First-principles data

FrBa2F5 [I4/mmm] by r2SCAN+SOC (remark: doubtful) -> hole mass (harmonic mean over directions) 1.538 m_e